Calculated properties

1. amorphous SiO2 with 4.1 OH per nm², H2 adsorbed on a full inhibitor layer of butylphosphonic acid (bound by BuPO3H2 + OH* → PC4H10O3* + H2O; 3.4 per nm²), 1.45 nm² cell: transition-state theory on ωB97M-V//r²SCAN+rVV10 (remark: r2SCAN+rVV10 missed its lab check on layers' densities and losses; one patch of a glass that a learned potential made; the slab has a lower form) log10 of the first-order rate constant for molecular desorption in s⁻¹ at 150 °C 12.6, log10 of the first-order rate constant for molecular desorption in s⁻¹ at 250 °C 12.8, log10 of the first-order rate constant for molecular desorption in s⁻¹ at 350 °C 12.8, log10 of the first-order rate constant for molecular desorption in s⁻¹ at 450 °C 12.9